DFT results

bare Cu(111) surface, surface Cu atom (bonded to 9 Cu, and to Ge of the adsorbate; level with the adsorbate-free surface's top heavy atom) beside reacted Ge(OMe)4 (split into C3H9GeO3 (on Cu) and CH3O (on Cu)), surface concentration Γ = 1.14 nm⁻² by r²SCAN+rVV10 (remark: other products may be lower) => Cu-Cu bond length (min) 2.46 Å, longest Cu–Cu bond length 2.65 Å, d(Cu–Ge_ads) 2.30 Å